DFT results

Crystal & Space group & Case & Functional & Result \\
\hline
cubic tin disulfide & Fd-3m, No. 227 & -3.6% [001] uniaxial strain, lateral dimensions fixed & CHGNet 0.3.0 (machine-learned potential) & lowest zone-center optical phonon frequency (negative if imaginary) 48.93 cm-1 \\
orthorhombic intermetallic TaAgPd & Ama2, No. 40 & - & hybrid DFT (HSE06) & calculated bandgap 0.00 eV \\